Calculated properties

Calculations on subsurface interstitial H under the Mo(111) surface (the most weakly bound atom of an adsorbed layer of 9.7 H atoms/nm² (5 per cell), with the others left on the surface, most stable site up to 2.15 Å deep) with rev-vdW-DF2 (remark: this method missed its lab check on pure metals) yield an energy relative to H on the surface of 0.94 eV.